According to r²SCAN, CuPd7 (space group Fm-3m, cubic) has a R at λ = 450 nm of 67 %, a R at λ = 550 nm of 70 %, a R at λ = 633 nm of 72 % and a R at λ = 650 nm of 73 %.